Within DFT (PBE), Pb2HfZrO6 [P4/mmm] is found to have an enthalpy of formation of -2.51 eV/atom.